DFT results

thermal ALD of IrAl on Al/Ir-terminated IrAl(110) from Ir(Me-amd)(CO)2, then Al(CH3CH(CH2)CH3)3, doses: 10 Pa for 2 s then 100 Pa for 10 s, with 5 s purges, Me-amd: N,N'-dimethylacetamidinate by a mean-field microkinetic model on r2SCAN+rVV10//rev-vdW-DF2 (worse than guessing on published processes) (remark: this model missed its lab check; growth from the precursor alone may be false; the precursor already loosens a ligand as it lands; the model has no sink for the precursor's carbon, so any that stays limits growth; unlimited, CVD-like growth from an endless supply of gas, off the film's composition, with solid C favoured) → net Al growth per cycle (200 °C) 0.0091 atoms/nm², net Ir growth per cycle (200 °C) 2.4 atoms/nm², net Al growth per cycle (300 °C) 1.2 atoms/nm², net Ir growth per cycle (300 °C) 260 atoms/nm², net Al growth per cycle (400 °C) 20 atoms/nm², net Ir growth per cycle (400 °C) 3300 atoms/nm²
thermal ALD of CuAl2 on Al-terminated θ-CuAl2(001) from Cu(P(CH3)3)(acac), then AlH(CH3)2, doses: 10 Pa for 2 s then 100 Pa for 10 s, with 5 s purges, acac: acetylacetonate by a mean-field microkinetic model on optB88-vdW//rev-vdW-DF2 (worse than guessing on published processes) (remark: this model missed its lab check; the precursor already loosens a ligand as it lands; the model has no sink for the precursor's carbon, so any that stays limits growth; saturation is unsure, as dense layers rebuild the surface; the cycles deposit an excess of the co-reactant's metal, with solid Al2O3 favoured; the co-reactant alone keeps depositing its own metal) → net Al growth per cycle (200 °C) 130 atoms/nm², net Cu growth per cycle (200 °C) 0.026 atoms/nm², net Al growth per cycle (300 °C) 6600 atoms/nm², net Cu growth per cycle (300 °C) 0.00 atoms/nm², net Al growth per cycle (400 °C) 56000 atoms/nm², net Cu growth per cycle (400 °C) 0.00 atoms/nm²
thermally activated (plasma-free) ALD of CoAl on CoAl(110) exposing both Al and Co, half-cycles in the order Co(CO)$_{3}$(NO), AlH(CH$_{3}$)$_{2}$, doses: 10 Pa for 2 s then 100 Pa for 10 s, with 5 s purges by a mean-field microkinetic model on r2SCAN+rVV10//rev-vdW-DF2 (worse than guessing on published processes) (remark: this model missed its lab check; growth from the precursor alone may be false; the model has no sink for the precursor's carbon, so any that stays limits growth; saturation is unsure, as dense layers rebuild the surface; the slab's lower magnetic state isn't used; the cycles deposit an excess of the co-reactant's metal, off the film's composition, with solid C favoured; the amount may depend on the film's assumed reach; the co-reactant alone keeps depositing its own metal) → net Al growth per cycle (400 °C) 4200 atoms/nm², net Co growth per cycle (400 °C) 13 atoms/nm²
thermal ALD of NiAl on Al/Ni-terminated NiAl(110) from Ni(acac)2, then Al(N(CH3)2)3, then H2, doses: 10 Pa for 2 s then 100 Pa for 10 s then 100 Pa for 10 s, with 5 s purges, acac: acetylacetonate by a mean-field microkinetic model on r2SCAN+rVV10//rev-vdW-DF2 (worse than guessing on published processes) (remark: this model missed its lab check; the model has no sink for the precursor's carbon, so any that stays limits growth; saturation is unsure, as dense layers rebuild the surface; no growth of NiAl, with solid Al2O3 favoured; that may be false, as this functional puts deposition too far uphill) → net Al growth per cycle (100 °C) 0.00 atoms/nm², net Ni growth per cycle (100 °C) 0.00 atoms/nm², net Al growth per cycle (200 °C) 0.00 atoms/nm², net Ni growth per cycle (200 °C) 0.00 atoms/nm²